First-principles data

Calculations on the etch step (*Ge)(*Si)(*SiH)GeF + HF(g) + H2O(g) → (*Ge)(*SiH)GeF2 + *SiH + H2O(g) (HF breaking the Ge-Si back bond, with H2O as the proton's relay) on Si0.5Ge0.5(100)-(2×1):H (one H per dimer atom) (initial d(Ge–F) = 1.77 Å, d(Ge–Si) = 2.40 and 2.47 Å, d(Ge–Ge) = 2.44 Å at the reacting Ge, cleaved bond 2.40 Å, cell area 1.22 nm²) with HSE06-D3(BJ)//r²SCAN+rVV10 (remark: r2SCAN+rVV10 missed its lab check on barriers; one random arrangement of the alloy) yield an E(TS) − E(adsorbed reactants) of 1.96 eV, a saddle-point energy relative to the separated-reactant asymptote of 0.99 eV and a reverse barrier from the adsorbed products of 1.33 eV.
With HSE06 on r²SCAN geometries, we obtain for an O atom (bonded to 1 In, 1 Ga and 2 Zn; 3.77 Å from the defect) at interstitial H (charge -1; as a hydroxyl; nearest metals Zn at 2.5 Å, In at 2.6 Å, Zn at 2.9 Å, In at 2.9 Å and Zn at 3.4 Å) in a-InGaZnO (In:Ga:Zn = 1:1:4) (remark: such values missed their lab check; a learned potential made the glass; metals trap two of the electrons, and in HSE06 such forms are almost never as stable as charge +1; includes a lasting rearrangement of the glass) a ¹⁷O quadrupolar coupling constant C_Q of -2.17 MHz.
With HSE06 hybrid DFT, we obtain for a defect pair of Ga substituting for Hf and Al substituting for Hf (Ga_Hf–Al_Hf) in ordered Hf0.5Zr0.5O2 (space group Pc) (polar orthorhombic phase, Hf and Zr in alternate (001) planes, charge -1, spin 1/2, about C1 symmetry, nucleus: Zr with 7 O at 2.02 to 2.31 Å, 2.22 Å from the atom with the most spin) (remark: this charge is never the stable one) a N↑ − N↓ in the atom's Voronoi cell of -0.008 electrons, a PAW-sphere s spin population of the atom of -0.002 electrons and a d-orbital spin population in the atom's PAW sphere of -0.006 electrons.
Calculations on an In atom (bonded to 5 O; to 6 O without the defect; 2.42 Å from the defect) at an O vacancy (charge +2; the missing O was bonded to 2 In and 1 Zn; nearest metals Zn at 2.2 Å, In at 2.3 Å, In at 2.4 Å, Zn at 2.7 Å and In at 3.0 Å) in a-InGaZnO (In:Ga:Zn = 3:1:2) with LAK on r²SCAN geometries (remark: such values missed their lab check, which had only other elements; a learned potential made the glass; includes a lasting rearrangement of the glass) yield a ¹¹⁵In quadrupolar coupling constant C_Q of 239 MHz.